First-principles data

| Formula | Space group | Functional | Density of states within about 0.2 eV of the Fermi level [states/eV per atom] | Mean Fermi velocity [10⁵ m/s] |
|---|---|---|---|---|
| V2SeS | Imm2 | LAK | 0.803 | 3.162 |